Relaxed structures from a DFT study of the reaction (O)2AlCl* + H2O → (O)2Al(OH)* + HCl (co-reactant's ligand exchange; following O-H* + AlCl3 → O-AlCl2* + HCl and then O-H* + O-AlCl2* → (O)2AlCl* + HCl; the grafted Al is bonded to two O and one OH of the surface) on amorphous SiO2 with 4.1 OH per nm²

They can include metastable forms, forms that only their symmetry keeps from distorting, and reference structures, such as a clean host or a free molecule. Many lattices were held, and may come from another functional. Learned potentials proposed many of the starting structures, and made any amorphous part.

A slab (1 Al, 1 Cl, 12 H, 61 O and 29 Si atoms), relaxed in r2SCAN+rVV10 with the first 34 atoms held:
104
Lattice="12.0481 0 0 -0.1842 12.0409 0 0 0 25" pbc="T T F"
H 6.495 8.504 6
H 1.397 2.37 6.221
H 5.891 4.253 6.189
H 11.44 11.547 6.236
O 0.269 11.59 6.618
O 0.771 2.226 6.933
O 8.161 3.645 7.092
H 10.634 4.226 7.212
Si 6.606 3.958 7.436
Si 6.571 8.685 7.449
Si 0.771 0.764 7.654
O 7.192 10.182 7.744
H 2.94 4.14 7.884
Si 9.444 3.98 8.027
O 5.941 2.668 8.148
O 7.549 7.546 8.092
O 5.076 8.57 8.086
O 2.237 0.405 8.21
O 6.488 5.182 8.481
O 9.145 0.083 8.704
O 11.695 0.874 8.784
O 9.067 5.368 8.81
O 3.884 10.753 8.875
O 9.703 2.679 8.951
Si 7.654 6.183 8.968
Si 7.948 10.878 9
Si 3.326 0.06 9.346
Si 10.2 1.178 9.301
Si 4.285 9.267 9.312
O 8.806 9.659 9.647
O 2.968 8.441 9.835
O 6.863 11.426 10.101
O 5.329 9.28 10.562
O 2.308 11.819 10.685
Si 3.027 4.326 9.333
O 3.06 5.92 9.46
O 4.47 1.163 9.658
Si 5.364 2.512 9.667
O 4.378 3.74 9.993
O 1.802 3.698 10.2
O 7.318 6.46 10.519
Si 2.873 7.028 10.594
O 6.526 2.61 10.804
O 10.343 1.087 10.896
Si 9.191 9.474 11.214
O 1.446 6.753 11.319
O 10.673 10.036 11.437
O 11.716 3.278 11.559
O 4.147 7.047 11.608
O 9.037 3.183 11.738
Si 1.28 3.358 11.69
O 9.02 7.964 11.742
Si 7.102 11.501 11.706
Si 10.434 2.359 11.901
Si 4.996 8.41 11.934
Si 7.609 2.441 12.004
Si 7.693 7.05 11.972
Si 2.01 0.326 12.124
O 7.974 0.865 12.056
O 8.158 10.349 12.106
O 1.971 1.97 12.22
O 0.302 11.905 12.322
O 6.431 7.939 12.531
Si 11.448 10.635 12.718
O 5.853 11.35 12.716
O 1.588 4.578 12.77
Si 1.14 6.176 12.81
O 4.016 9.283 12.877
O 8.022 5.875 13.017
O 0.386 9.434 13.153
O 2.756 11.665 13.248
O 10.697 1.784 13.376
O 11.672 6.273 13.374
O 7.137 2.808 13.503
O 1.923 7.229 13.786
O 10.358 11.2 13.809
Si 3.393 10.335 13.951
H 7.848 10.134 14.213
Si 1.155 8.592 14.31
Si 10.25 0.644 14.43
Si 5.969 11.337 14.378
Si 8.649 5.679 14.509
H 0.805 3.48 14.574
O 9.514 4.34 14.735
O 9.605 6.987 14.793
O 6.234 0.8 14.923
O 8.762 1.031 14.883
Si 7.382 1.933 14.883
Si 11.211 6.763 14.911
O 2.29 9.58 14.873
O 7.171 10.374 14.856
O 4.57 10.774 14.941
H 0.132 2.168 15.296
O 0.231 3.16 15.287
O -0.028 8.124 15.303
O 7.435 5.597 15.599
H 6.764 6.285 15.625
O 11.295 0.794 15.688
Al 10.813 4.122 15.888
O 11.581 5.651 15.989
H 7.275 3.822 16.09
O 7.235 2.855 16.174
H 10.925 1.109 16.531
Cl 10.309 3.05 17.636

A slab (1 Al, 11 H, 61 O and 29 Si atoms), relaxed in r2SCAN+rVV10 with the first 34 atoms held:
102
Lattice="12.0481 0 0 -0.1842 12.0409 0 0 0 25" pbc="T T F"
H 6.495 8.504 6
H 1.397 2.37 6.221
H 5.891 4.253 6.189
H 11.44 11.547 6.236
O 0.269 11.59 6.618
O 0.771 2.226 6.933
O 8.161 3.645 7.092
H 10.634 4.226 7.212
Si 6.606 3.958 7.436
Si 6.571 8.685 7.449
Si 0.771 0.764 7.654
O 7.192 10.182 7.744
H 2.94 4.14 7.884
Si 9.444 3.98 8.027
O 5.941 2.668 8.148
O 7.549 7.546 8.092
O 5.076 8.57 8.086
O 2.237 0.405 8.21
O 6.488 5.182 8.481
O 9.145 0.083 8.704
O 11.695 0.874 8.784
O 9.067 5.368 8.81
O 3.884 10.753 8.875
O 9.703 2.679 8.951
Si 7.654 6.183 8.968
Si 7.948 10.878 9
Si 3.326 0.06 9.346
Si 10.2 1.178 9.301
Si 4.285 9.267 9.312
O 8.806 9.659 9.647
O 2.968 8.441 9.835
O 6.863 11.426 10.101
O 5.329 9.28 10.562
O 2.308 11.819 10.685
Si 3.026 4.3 9.318
O 3.036 5.896 9.437
O 4.463 1.165 9.652
Si 5.351 2.513 9.656
O 4.388 3.753 9.99
O 1.815 3.578 10.116
O 7.314 6.451 10.518
Si 2.856 7.015 10.557
O 6.515 2.589 10.781
O 10.339 1.123 10.898
O 1.396 6.766 11.222
Si 9.122 9.49 11.255
O 11.715 3.347 11.456
Si 1.289 3.321 11.626
O 4.129 7.024 11.575
O 8.984 3.215 11.702
O 8.998 7.966 11.746
O 10.533 10.123 11.683
Si 7.044 11.516 11.715
Si 10.421 2.46 11.813
Si 4.984 8.377 11.92
Si 7.577 2.441 11.986
Si 7.687 7.028 11.977
Si 1.976 0.276 12.129
O 7.961 0.867 12.066
O 8.024 10.308 12.119
O 1.9 1.913 12.196
O 0.295 11.796 12.362
O 6.415 7.91 12.53
O 1.714 4.569 12.599
Si 1.162 6.111 12.694
O 5.769 11.425 12.708
O 4.02 9.243 12.886
Si 11.371 10.669 12.949
O 8.05 5.861 13.007
O 10.712 1.947 13.306
O 11.707 6.084 13.292
O 2.699 11.58 13.254
O 7.02 2.817 13.461
O 0.093 9.376 13.524
O 1.911 7.212 13.642
Si 3.336 10.252 13.959
O 10.491 11.463 14.124
H 7.438 9.812 14.324
Si 10.214 0.946 14.432
Si 1.093 8.42 14.394
Si 5.868 11.398 14.369
Si 8.579 5.54 14.518
O 9.291 4.086 14.618
O 8.684 1.133 14.835
O 6.129 0.857 14.94
Si 7.279 1.984 14.851
Si 11.314 6.314 14.889
O 9.726 6.656 14.903
O 2.249 9.451 14.873
O 7.157 10.56 14.86
O 4.497 10.769 14.938
O 0.125 7.615 15.428
O 7.356 5.703 15.563
O 11.004 1.797 15.701
O 11.636 4.972 15.73
Al 10.474 3.695 15.829
H 6.95 4.865 15.83
O 7.16 2.92 16.159
H 10.825 1.496 16.607
H 7.976 3.051 16.687
O 9.715 3.316 17.345
H 9.694 3.934 18.077

A slab (1 Al, 11 H, 61 O and 29 Si atoms), relaxed in r2SCAN+rVV10 with the first 34 atoms held:
102
Lattice="12.0481 0 0 -0.1842 12.0409 0 0 0 25" pbc="T T F"
H 6.495 8.504 6
H 1.397 2.37 6.221
H 5.891 4.253 6.189
H 11.44 11.547 6.236
O 0.269 11.59 6.618
O 0.771 2.226 6.933
O 8.161 3.645 7.092
H 10.634 4.226 7.212
Si 6.606 3.958 7.436
Si 6.571 8.685 7.449
Si 0.771 0.764 7.654
O 7.192 10.182 7.744
H 2.94 4.14 7.884
Si 9.444 3.98 8.027
O 5.941 2.668 8.148
O 7.549 7.546 8.092
O 5.076 8.57 8.086
O 2.237 0.405 8.21
O 6.488 5.182 8.481
O 9.145 0.083 8.704
O 11.695 0.874 8.784
O 9.067 5.368 8.81
O 3.884 10.753 8.875
O 9.703 2.679 8.951
Si 7.654 6.183 8.968
Si 7.948 10.878 9
Si 3.326 0.06 9.346
Si 10.2 1.178 9.301
Si 4.285 9.267 9.312
O 8.806 9.659 9.647
O 2.968 8.441 9.835
O 6.863 11.426 10.101
O 5.329 9.28 10.562
O 2.308 11.819 10.685
Si 3.027 4.304 9.316
O 3.058 5.9 9.425
O 4.465 1.162 9.65
Si 5.35 2.512 9.653
O 4.384 3.748 9.991
O 1.81 3.601 10.119
O 7.331 6.442 10.527
Si 2.858 7.012 10.548
O 6.522 2.592 10.763
O 10.336 1.126 10.899
O 1.391 6.759 11.191
Si 9.128 9.499 11.256
O 11.714 3.343 11.455
Si 1.286 3.331 11.629
O 4.124 7.023 11.576
O 8.983 3.231 11.689
O 10.537 10.137 11.678
Si 7.043 11.529 11.709
Si 10.415 2.465 11.815
O 8.993 7.978 11.76
Si 4.978 8.379 11.919
Si 7.576 2.453 11.975
Si 7.688 7.03 11.984
Si 1.978 0.286 12.13
O 7.959 0.878 12.058
O 8.036 10.327 12.128
O 1.911 1.925 12.187
O 0.29 11.826 12.376
O 6.403 7.893 12.532
O 1.695 4.585 12.603
Si 1.144 6.13 12.672
O 5.77 11.419 12.696
O 4.015 9.245 12.882
O 8.041 5.874 13.043
Si 11.35 10.707 12.956
O 2.704 11.586 13.25
O 10.671 1.979 13.319
O 11.682 6.13 13.252
O 7.008 2.845 13.433
O 0.072 9.418 13.544
O 1.891 7.242 13.609
Si 3.337 10.258 13.958
H 7.728 10.18 14.149
O 10.431 11.496 14.1
Si 10.161 0.983 14.45
Si 1.081 8.445 14.383
Si 5.869 11.385 14.36
Si 8.59 5.564 14.548
O 8.624 1.165 14.831
Si 7.211 2.021 14.844
O 9.232 4.109 14.796
O 7.116 10.473 14.833
O 6.102 0.849 14.906
Si 11.326 6.326 14.863
O 9.736 6.676 14.91
O 2.247 9.459 14.867
O 4.503 10.754 14.94
O 0.127 7.626 15.415
H 6.65 6.321 15.456
O 7.335 5.661 15.593
O 10.968 1.791 15.712
O 11.667 4.974 15.656
Al 10.512 3.707 15.93
O 6.975 2.926 16.137
H 7.078 3.889 16.073
H 10.777 1.536 16.634
O 10.172 3.274 17.547
H 9.901 3.858 18.252

A slab (1 Al, 11 H, 61 O and 29 Si atoms), relaxed in r2SCAN+rVV10 with the first 34 atoms held:
102
Lattice="12.0481 0 0 -0.1842 12.0409 0 0 0 25" pbc="T T F"
H 6.495 8.504 6
H 1.397 2.37 6.221
H 5.891 4.253 6.189
H 11.44 11.547 6.236
O 0.269 11.59 6.618
O 0.771 2.226 6.933
O 8.161 3.645 7.092
H 10.634 4.226 7.212
Si 6.606 3.958 7.436
Si 6.571 8.685 7.449
Si 0.771 0.764 7.654
O 7.192 10.182 7.744
H 2.94 4.14 7.884
Si 9.444 3.98 8.027
O 5.941 2.668 8.148
O 7.549 7.546 8.092
O 5.076 8.57 8.086
O 2.237 0.405 8.21
O 6.488 5.182 8.481
O 9.145 0.083 8.704
O 11.695 0.874 8.784
O 9.067 5.368 8.81
O 3.884 10.753 8.875
O 9.703 2.679 8.951
Si 7.654 6.183 8.968
Si 7.948 10.878 9
Si 3.326 0.06 9.346
Si 10.2 1.178 9.301
Si 4.285 9.267 9.312
O 8.806 9.659 9.647
O 2.968 8.441 9.835
O 6.863 11.426 10.101
O 5.329 9.28 10.562
O 2.308 11.819 10.685
Si 3.03 4.306 9.316
O 3.061 5.901 9.425
O 4.464 1.162 9.651
Si 5.348 2.512 9.651
O 4.387 3.749 9.992
O 1.815 3.599 10.119
O 7.329 6.441 10.525
Si 2.861 7.012 10.549
O 6.521 2.587 10.763
O 10.336 1.125 10.899
O 1.394 6.755 11.192
Si 9.119 9.491 11.258
O 11.718 3.343 11.448
Si 1.29 3.332 11.628
O 4.126 7.024 11.577
O 8.987 3.229 11.681
O 10.523 10.142 11.684
Si 7.045 11.522 11.712
Si 10.42 2.466 11.808
O 8.999 7.968 11.754
Si 4.989 8.373 11.92
Si 7.584 2.45 11.962
Si 7.696 7.015 11.988
Si 1.972 0.285 12.126
O 7.96 0.875 12.067
O 8.016 10.308 12.121
O 1.911 1.924 12.19
O 0.283 11.827 12.366
O 6.417 7.898 12.528
O 1.696 4.583 12.605
Si 1.143 6.128 12.673
O 5.767 11.437 12.704
O 4.032 9.246 12.888
O 8.065 5.853 13.027
Si 11.349 10.706 12.953
O 2.694 11.581 13.248
O 10.674 1.982 13.313
O 11.681 6.125 13.251
O 7.016 2.849 13.427
O 0.079 9.421 13.536
O 1.889 7.241 13.609
Si 3.334 10.254 13.953
O 10.45 11.502 14.111
H 7.478 9.859 14.298
Si 10.184 0.985 14.448
Si 1.078 8.442 14.38
Si 5.864 11.401 14.361
Si 8.552 5.565 14.567
O 8.647 1.186 14.848
Si 7.241 2.02 14.812
O 9.209 4.095 14.787
O 6.115 0.864 14.934
Si 11.306 6.33 14.857
O 9.719 6.671 14.906
O 2.248 9.455 14.866
O 7.155 10.572 14.858
O 4.493 10.777 14.935
O 0.114 7.63 15.407
O 7.297 5.8 15.558
O 10.986 1.806 15.704
O 11.649 4.982 15.662
Al 10.488 3.72 15.923
H 6.958 4.97 15.924
O 6.999 3.005 16.085
H 10.838 1.538 16.628
H 6.5 2.601 16.801
O 10.15 3.283 17.548
H 10.088 3.906 18.27

A slab (1 Al, 11 H, 61 O and 29 Si atoms), relaxed in r2SCAN+rVV10 with the first 34 atoms held:
102
Lattice="12.0481 0 0 -0.1842 12.0409 0 0 0 25" pbc="T T F"
H 6.495 8.504 6
H 1.397 2.37 6.221
H 5.891 4.253 6.189
H 11.44 11.547 6.236
O 0.269 11.59 6.618
O 0.771 2.226 6.933
O 8.161 3.645 7.092
H 10.634 4.226 7.212
Si 6.606 3.958 7.436
Si 6.571 8.685 7.449
Si 0.771 0.764 7.654
O 7.192 10.182 7.744
H 2.94 4.14 7.884
Si 9.444 3.98 8.027
O 5.941 2.668 8.148
O 7.549 7.546 8.092
O 5.076 8.57 8.086
O 2.237 0.405 8.21
O 6.488 5.182 8.481
O 9.145 0.083 8.704
O 11.695 0.874 8.784
O 9.067 5.368 8.81
O 3.884 10.753 8.875
O 9.703 2.679 8.951
Si 7.654 6.183 8.968
Si 7.948 10.878 9
Si 3.326 0.06 9.346
Si 10.2 1.178 9.301
Si 4.285 9.267 9.312
O 8.806 9.659 9.647
O 2.968 8.441 9.835
O 6.863 11.426 10.101
O 5.329 9.28 10.562
O 2.308 11.819 10.685
Si 3.027 4.305 9.316
O 3.058 5.901 9.425
O 4.465 1.162 9.651
Si 5.349 2.513 9.652
O 4.383 3.748 9.992
O 1.81 3.601 10.118
O 7.332 6.442 10.527
Si 2.857 7.012 10.548
O 6.522 2.594 10.762
O 10.336 1.126 10.899
O 1.39 6.76 11.192
Si 9.13 9.5 11.256
O 11.714 3.343 11.455
Si 1.287 3.332 11.629
O 4.124 7.023 11.576
O 8.984 3.232 11.688
O 10.54 10.136 11.677
Si 7.043 11.529 11.709
Si 10.415 2.465 11.814
O 8.993 7.979 11.76
Si 4.979 8.379 11.919
Si 7.576 2.455 11.973
Si 7.689 7.03 11.984
Si 1.978 0.287 12.129
O 7.957 0.88 12.058
O 8.04 10.331 12.128
O 1.913 1.926 12.187
O 0.29 11.828 12.377
O 6.404 7.892 12.532
O 1.696 4.586 12.603
Si 1.145 6.131 12.672
O 5.77 11.416 12.695
O 4.016 9.245 12.883
O 8.043 5.874 13.043
Si 11.351 10.708 12.956
O 2.703 11.585 13.25
O 10.67 1.981 13.319
O 11.683 6.129 13.253
O 7.009 2.849 13.432
O 0.074 9.421 13.545
O 1.891 7.242 13.61
Si 3.337 10.258 13.959
O 10.431 11.497 14.101
H 7.743 10.197 14.161
Si 10.161 0.984 14.45
Si 1.082 8.446 14.383
Si 5.869 11.384 14.359
Si 8.59 5.566 14.55
O 8.622 1.164 14.828
Si 7.21 2.021 14.841
O 9.229 4.11 14.802
O 7.11 10.467 14.836
O 6.1 0.85 14.899
Si 11.326 6.328 14.864
O 9.736 6.677 14.91
O 2.249 9.459 14.869
O 4.503 10.755 14.94
O 0.127 7.629 15.415
H 6.662 6.343 15.47
O 7.334 5.667 15.594
O 10.965 1.795 15.711
O 11.666 4.977 15.659
Al 10.51 3.712 15.937
O 6.971 2.922 16.136
H 7.082 3.885 16.08
H 10.796 1.53 16.634
O 10.175 3.282 17.555
H 9.996 3.875 18.282

A slab (1 Al, 11 H, 61 O and 29 Si atoms), relaxed in r2SCAN+rVV10 with the first 34 atoms held:
102
Lattice="12.0481 0 0 -0.1842 12.0409 0 0 0 25" pbc="T T F"
H 6.495 8.504 6
H 1.397 2.37 6.221
H 5.891 4.253 6.189
H 11.44 11.547 6.236
O 0.269 11.59 6.618
O 0.771 2.226 6.933
O 8.161 3.645 7.092
H 10.634 4.226 7.212
Si 6.606 3.958 7.436
Si 6.571 8.685 7.449
Si 0.771 0.764 7.654
O 7.192 10.182 7.744
H 2.94 4.14 7.884
Si 9.444 3.98 8.027
O 5.941 2.668 8.148
O 7.549 7.546 8.092
O 5.076 8.57 8.086
O 2.237 0.405 8.21
O 6.488 5.182 8.481
O 9.145 0.083 8.704
O 11.695 0.874 8.784
O 9.067 5.368 8.81
O 3.884 10.753 8.875
O 9.703 2.679 8.951
Si 7.654 6.183 8.968
Si 7.948 10.878 9
Si 3.326 0.06 9.346
Si 10.2 1.178 9.301
Si 4.285 9.267 9.312
O 8.806 9.659 9.647
O 2.968 8.441 9.835
O 6.863 11.426 10.101
O 5.329 9.28 10.562
O 2.308 11.819 10.685
Si 3.013 4.295 9.332
O 3.024 5.892 9.461
O 4.475 1.16 9.658
Si 5.364 2.512 9.667
O 4.379 3.74 9.994
O 1.797 3.605 10.158
O 7.291 6.47 10.509
Si 2.86 7.021 10.574
O 6.535 2.613 10.798
O 10.347 1.097 10.907
Si 9.192 9.47 11.213
O 1.417 6.792 11.277
O 10.682 9.994 11.461
O 11.727 3.274 11.578
O 4.138 7.034 11.586
Si 1.298 3.319 11.677
O 9.002 7.96 11.736
Si 7.098 11.492 11.708
O 9.039 3.17 11.785
Si 10.45 2.354 11.936
Si 7.657 7.078 11.949
Si 4.97 8.404 11.922
Si 7.602 2.431 12.008
Si 2.003 0.29 12.136
O 7.964 0.857 12.063
O 8.16 10.346 12.103
O 1.961 1.926 12.217
O 0.311 11.822 12.341
O 6.406 7.957 12.53
O 1.691 4.581 12.652
Si 1.172 6.132 12.742
O 5.849 11.334 12.721
Si 11.421 10.593 12.767
O 3.988 9.258 12.873
O 7.963 5.906 13.002
O 11.696 6.169 13.306
O 0.258 9.357 13.31
O 2.741 11.616 13.262
O 10.725 1.828 13.439
O 7.078 2.777 13.503
O 1.937 7.183 13.734
O 10.316 11.214 13.799
Si 3.365 10.287 13.967
H 7.915 10.23 14.293
Si 1.143 8.484 14.353
Si 5.951 11.301 14.381
Si 10.295 0.647 14.482
Si 8.526 5.714 14.499
O 9.218 4.276 14.714
O 9.662 6.852 14.822
O 6.232 0.763 14.944
O 8.771 1.04 14.873
Si 7.379 1.894 14.86
Si 11.262 6.536 14.859
O 2.275 9.5 14.886
O 7.143 10.325 14.863
O 4.556 10.727 14.945
O 0.061 7.831 15.378
O 7.316 5.75 15.593
H 6.71 6.496 15.618
O 11.264 0.647 15.766
O 11.567 5.261 15.81
Al 10.43 4.007 15.877
H 7.111 3.757 16.074
O 7.313 2.817 16.187
H 11.066 1.303 16.459
O 10.305 2.832 17.086
H 9.402 2.515 17.224
